Computed values

When a shorted metal-ferroelectric-metal structure of Pca2_1 ZrO₂(001) with Ti-terminated TiN(111) as top and bottom electrodes (8 cation planes thick, rock-salt TiN strained to fit the film, abrupt single-domain model, polarization counted from cubic fluorite, with 1/2 O removed and 1/2 N added for each outermost cation at its top interface, polarized away from the top interface) is calculated with RPBE on r²SCAN+rVV10 geometries (remark: not checked against measurements; a band edge is near the Fermi level in r2SCAN+rVV10, so carriers may spill into the film), the E_⊥ in the film (normal to the film plane, negative if opposing P) is -3.7 MV/cm.

We ran HSE06 on r²SCAN geometries on an O atom (bonded to 2 In, 1 Ga and 1 Zn at 1.90 to 2.23 Å) in amorphous In-Ga-Zn oxide (In:Ga:Zn = 3:2:1) (defect-free, quenched sample 8) (remark: such values missed their lab check; a learned potential made the glass) and found that its oxygen-17 quadrupolar coupling C_Q is 1.80 MHz.

When oxygen vacancy in amorphous In–Sc–O (In:Sc = 5:1) is calculated with r2SCAN (remark: a learned potential made the glass; not checked against measurements; the RPA puts such levels lower in energy; leaves out sites that trap nothing; at some sites another trap is over 1 eV lower), the site-to-site variation (standard deviation) of the +2/0 defect level is 0.50 eV, the standard deviation of the (+2/0) charge transition level over sites, after any downhill hop in each charge state is 0.36 eV and the SD over sites of the +2/0 charge transition level, without a site change between charge states is 0.30 eV.

We ran HSE06 on a defect pair of antisite silicon on the nitrogen sublattice and carbon on the nitrogen site in β-Si₃N₄ (#176) (charge +1, spin 1/2, on the N site with 3 Si at a mean 1.73 Å and the N site with 3 Si at a mean 1.73 Å, about C1 symmetry, nucleus: Si with 1 C at 1.88 Å and 3 Si at 2.21 to 2.32 Å, part of the defect and with the most spin) (remark: this charge is never the stable one; the isotropic part lacks core polarization) and found that its ²⁹Si Fermi contact term is 18.9 MHz and its ²⁹Si anisotropic HFCC A_aniso (A∥ = A_iso + 2A_aniso) is -55.3 MHz.

When a defect pair of magnesium on the aluminum site and germanium on the aluminum site in wurtzite AlN (#186) (charge -1, spin 1/2, about C1 symmetry, nucleus: Al with 4 N at 1.83 to 1.91 Å, 3.21 Å from the atom with the most spin) is calculated with HSE06 (remark: this charge is never the stable one; rough, as it's sensitive to the k-mesh; the isotropic part lacks core polarization), the a_iso(²⁷Al) is 12.7 MHz and the ²⁷Al anisotropic hyperfine constant b (A∥ = a + 2b) is 1.40 MHz.

When an added C atom (bonded to 3 Ti at 2.07 to 2.22 Å, 2 Al at 2.11 to 2.17 Å and 1 Hf at 2.30 Å; 0.4 Å outside the electrode's outer plane) at C on O's site (0.4 Å outside the electrode's outer plane) in a stack of amorphous HfO₂ sandwiched between Ti₃AlC(001) electrodes is calculated with LAK ΔSCF on r²SCAN geometries (remark: atoms' shifts narrowly missed their lab check; one small model of the interface; includes a wider rearrangement of the stack; atoms move off their sites; the stack's own moments are left out), the C 1s core-electron binding energy (CEBE) from the Fermi level, with one-line calibration to experiment is 282.59 eV and the C 1s XPS chemical shift from the mean line of the electrode interior in the defect-free stack is 0.48 eV.

We ran r2SCAN on a defect pair of a vacancy on the selenium sublattice and lithium on the zinc site in zincblende ZnSe (#216) (+1 charge state, C_3v configuration) (remark: the structure may be metastable in r2SCAN) and found that its ⟨d(Li–Se)⟩ (defect Li, 3 neighbors, 64-site cell, 1 k-point) is 2.421 Å and its total spin magnetic moment is 0 μB.

When the etch step *AsH + HCl(g) → Cl (on 1 In) + *AsH-H (HCl splitting its H-Cl bond; once the site has reacted with 1 HCl) on clean In₀.₅Ga₀.₅As(110) surface (lateral cell size: 1.46 nm²) is calculated with rev-vdW-DF2//r²SCAN+rVV10 (remark: not checked against measurements; a barrierless path may exist; the alloy is an ordered stand-in), the ΔE‡ relative to the adsorbed reactants is 0.83 eV, the barrier height relative to the separated reactants is 0.13 eV and the backward barrier is 0.52 eV.

We ran r2SCAN on cation-codoped polar orthorhombic Hf₀.₅Zr₀.₅O₂ containing La (9.38% of cation sites) and V (9.38% of cation sites) (zero stress, one Hf₁₃Zr₁₃La₃V₃O₆₄ special quasirandom structure (SQS)) (remark: not checked against measurements; the polar phase is strongly distorted) and found that its lattice parameter a is 5.425 Å, its lattice parameter b is 5.082 Å and its c-axis lattice constant is 5.133 Å.

When the reaction Si-O + HCl → Si-Cl + H-O of one molecule with one Si-O bond in densified glassy SiO₂ (single 1.65 Å bond picked for low TS energy, attacked Si 4-fold coordinated by O, leaving O 2-fold coordinated by Si, bond angle at that O 116°) is calculated with r²SCAN on r²SCAN+rVV10 geometries (remark: not checked against measurements; the glass is a bond-switching model), the ΔE(free molecule + empty glass → pre-reaction complex) is -0.13 eV.

We ran HSE06 ΔSCF on r²SCAN+rVV10 geometries on a surface N atom (bonded to 2 H and 2 Si; donating an H bond to N, donating an H bond to O, donating an H bond to S; 2.1 Å below the adsorbate-free surface's top heavy atom) beside reacted MeSO3H (split into CH3O3S (with no bond to the surface) and H (on N)) on amorphous Si₂N₂O slab with 1.7 NH₂/nm², 3.4 OH/nm² and 3.4 NH/nm² on its surface (coverage 0.85 × 10¹⁴ cm⁻²) (remark: its lab check passed, but had no case like this; one small patch, and a learned potential made the glass; the surface is metastable, as it has a lower form; other products may be lower) and found that its N 1s binding energy (referenced to the vacuum level of the adsorbate-free surface, calibrated to one measured line) is 404.40 eV and its binding energy offset of the nitrogen 1s photoemission peak from the substrate's own peak is 2.14 eV.

When Si₃H₈* → SiH₃SiH₂* + SiH₃* on Br-precovered, Si-terminated NbSi₂(10-12) (6.5 Br/nm²) (periodic surface cell of 1.53 square nanometres) is calculated with harmonic transition-state theory on optB88-vdW//rev-vdW-DF2 (remark: the same calculation in rev-vdW-DF2 missed its lab check on clean surfaces' barriers; the surface itself rearranges; an adsorbed state may be short-lived; the layer rearranges into a higher form than its reference, and a lower one may exist; only an estimate, as no saddle converged), the log10 of the forward rate coefficient in s⁻¹ at 200 °C is -17.1, the log10 of the forward rate coefficient in s⁻¹ at 300 °C is -12.5 and the log10 of the forward rate coefficient in s⁻¹ at 400 °C is -9.4.

We ran transition-state theory on RPBE//r²SCAN+rVV10 on the reaction TiCl4 → TiCl3* + Cl* (dissociative adsorption) on monolayer MoS2, with one top S in 16 missing (1.40 nm² simulation cell) (remark: r2SCAN+rVV10 missed its lab check on barriers; a spin crossing wasn't calculated; the saddle may be that of another motion) and found that its decadic logarithm of the rate per available site in 1/s, from the gas phase over the barrier, at 1 Torr and 100 °C is -25.6, its decadic logarithm of the rate per available site in 1/s, from the gas phase over the barrier, at 1 Torr and 200 °C is -20.1, its decadic logarithm of the rate per available site in 1/s, from the gas phase over the barrier, at 1 Torr and 300 °C is -16.4 and its decadic logarithm of the rate per available site in 1/s, from the gas phase over the barrier, at 1 Torr and 400 °C is -13.9.

We ran RPBE on palladium on a lattice site in ferrite (Fe) (remark: this method missed its lab check) and found that its defect relaxation volume is 9.4 Å3, its dE_f/dε for biaxial strain in the (110) plane, tension positive is -115 meV/% and its dE_f/dε (uniaxial stress ∥ [100], tensile ε > 0) is -31 meV/%.

We ran HSE06 on a defect pair of the hydrogen interstitial and iron on the gallium site in beta-Ga₂O₃ (#12) (Ga sublattice position coordinated by 6 O atoms, mean separation 2.00 Å, total spin magnetization 5 μB (charge state +1), 4 μB (charge state 0), metastable state of the +1 defect) (remark: such values missed their lab check) and found that its energy released on relaxing charge state +1 from the equilibrium geometry of charge state 0 to its own is 1.00 eV, its HR factor, q = +1, starting at the q = 0 geometry is 20, its ħω_eff, charge state q = +1, along the +1/0 configuration coordinate is 44 meV, its energy released on relaxing charge state 0 from the equilibrium geometry of charge state +1 to its own is 0.98 eV, its HR factor, q = 0, starting at the q = +1 geometry is 20 and its ħω_eff, charge state q = 0, along the +1/0 configuration coordinate is 41 meV.

We ran RPBE on a single Cr adatom on Ni(111) and found that its nearest-neighbour distance to Ni at the saddle point for the most facile hop is 2.41 Å, its vertical distance above the clean surface's outermost atom at the saddle of the minimum-barrier hop is 1.98 Å, its Bader charge in the transition state (TS) of the easiest hop is 0.56 e and its absolute Hirshfeld spin moment of the adatom at the saddle point of the easiest hop is 4.27 μB.